formula & symmetry & case & method & adsorption energy of intact H$_{2}$O (r²SCAN) [eV] \\
\hline
ZrPtZn(1 3 0) slab & Cmcm & - & r2SCAN & -1.08 \\
TaB(1 1 1) slab & Cmcm & - & r2SCAN & -1.06 \\
NbNi$_{4}$(1 2 1) slab & I4/m & - & r2SCAN & -0.96 \\
BaAuAl2Ge & I4mm & (001) surface & r2SCAN & -0.83 \\